Within DD-PBE0 on HSE06 geometries, titanium at the zirconium position in monoclinic zirconium(IV) oxide (#14) (charge +1, spin 1/2, about C1 symmetry, nucleus: O with 1 Ti at 1.86 Å and 2 Zr at 2.19 to 2.24 Å, 2.61 Å from the atom with the most spin) (remark: a lower, rearranged state exists) is found to have an isotropic ¹⁷O hyperfine constant A$_{iso}$ of -13.0 MHz, an A$_{dip}$(¹⁷O) (A∥ = A$_{iso}$ + 2A_dip) of -14.4 MHz, a quadrupolar coupling constant χ of oxygen-17 of -1.92 MHz and a ∫(ρ↑ − ρ↓) dV over the atom's Voronoi cell of 0.087 electrons.
Within B3LYP-D4/C-PCM with 12 explicit outer waters, [Mn(C$_{3}$H$_{2}$O$_{4}$)(H$_{2}$O)$_{4}$]⁰(aq) (octahedral, sextet, ligand bound by 2 carboxyl O; ligand, in any protonation state: malonate) is found to have a mean manganese–carboxyl oxygen bond length of 2.183 Å, a d$_{avg}$(Mn–OH₂) of 2.235 Å, a count of donated hydrogen bonds to outer-sphere water of 7 and a number of hydrogen bonds accepted from outer-sphere water molecules of 8.
The reaction Al(NMe2)2* + F* + HNMe2(g) → Al(NMe2)3* + HF(g) at a top Al atom (originally bonded to 5 F) on surface site with coordination number 5 on α-AlF$_{3}$(01$\bar{1}$2) (1.92 nm² surface cell) was studied in r2SCAN+rVV10 (remark: not checked against measurements; a state may be metastable), where its ΔE$_{uptake}$ of the ligand equals 1.39 eV.
Within r2SCAN+rVV10, a top Hf atom (originally bonded to 6 F) carrying 2 Cl (the surface has 2 F fewer) on HfF$_{4}$ (amorphous) (1.39 nm² surface cell) (remark: one site of one small amorphous model) is found to have a Bader charge on Hf of 2.71 e, a total ligand charge from Bader analysis of -1.18 e, an outward movement of the Hf atom of 0.02 Å, a shortest bond length between the Hf atom and the surface of 2.05 Å and a number of unbroken bonds between the Hf atom and the surface of 4.
An oxygen self-interstitial in zinc monoxide (q = +1, point group C1) was studied in DFT-r2SCAN, where its d(O–O) at the defect equals 1.360 Å and its total magnetic moment (spin contribution) equals 1 μB.
Within PBEsol on HSE06 geometries, iron at the silicon position in α-quartz silicon(IV) oxide (#154) (charge +1, spin 3/2, about C2 symmetry, nucleus: Si with 4 O at 1.59 to 1.66 Å, 3.21 Å from the atom with the most spin, mean of 2 alike) (remark: the isotropic part lacks core polarization) is found to have a ²⁹Si Fermi contact term of -12.5 MHz and an anisotropic ²⁹Si hyperfine constant b (A∥ = a + 2b) of -1.42 MHz.
Within B2GP-PLYP-D3(BJ)//ωB97X-D3(BJ), gaseous GaMe(iPr) (name: isopropyl(methyl)gallium) (remark: not checked against measurements) is found to have a vertical ionization energy of 6.71 eV, an AIE of 5.73 eV, a vertical electron affinity (VEA) of 0.60 eV, an adiabatic electron affinity EA_ad of 1.01 eV and a vertical detachment energy (VDE) of the anion of 1.29 eV.
PtCaSi (#62) (r2SCAN-relaxed structure, b < a < c) was studied in LAK, where its ⟨v$_{F}$⟩ equals 5.88 ×10⁵ m/s.
Within r2SCAN+rVV10, the band of the bend of OH bonded to two Al (the lower in wavenumber of 2 such; 2 modes per cell) at the reacting site before the step O-H* + SiH2Cl2 → O-SiH2Cl* + HCl on (0001)-oriented α-Al$_{2}$O$_{3}$ with a hydroxylated surface (15.3 bridging OH sites/nm²) (cell area 1.4 nm²) (remark: not checked against measurements; less sure, as it couples to atoms that were held) is found to have an integrated IR absorption intensity per cell, polarised along the surface normal of 7.4 km/mol.
Within ωB97M-V/C-PCM//B3LYP-D4, aqueous-phase scission of the indium–oxygen bond in In(OH)F(H$_{2}$O)-OIn(OH)$_{2}$(H$_{2}$O) (a molecular model for In$_{2}$O$_{3}$) by H$_{3}$PO$_{4}$ (3 additional explicit water molecules, 1 M etchant, pathway in which the metal first binds the incoming group) (remark: this method missed its lab check; the metal has fewer neighbors than in many solids, so may react far more easily than its film; the metal may hold too few waters; ωB97M-V's barriers on metals are below measured ones; forms with a further bridge, which can be much lower, were left out) is found to have a Gibbs free energy barrier at 25 °C (largest rise from the reactants or any preceding minimum) of 57.7 kJ/mol and a log10 of the reaction rate per bond in 1/s from the Eyring equation at 25 °C with 1 M etchant of 2.7.
Within RPBE on rescaled rev-vdW-DF2 geometries, inward transport of fluorine atoms at the (110)-oriented molybdenum surface (the most weakly bound atom of an adsorbed layer of 5.3 F atoms/nm² (3 per cell), with the others left on the surface, from its most stable site on the surface to that 2.15 to 4.3 Å deep) (remark: not checked against measurements; the saddle leads to a state with another adatom moved) is found to have an overall ΔE‡ (no ZPE correction) of 5.93 eV.
Pb on free-standing divacancy graphene was studied in r2SCAN+rVV10 (remark: this method missed its lab check), where its E$_{sheet}$ + E$_{free}$ atom − E$_{sheet}$+atom at the most stable site equals 2.97 eV, its most favourable site energy per Pb atom relative to bulk Pb equals 0.13 eV and its most favourable site energy, adatom on the perfect sheet taken as zero equals -2.50 eV.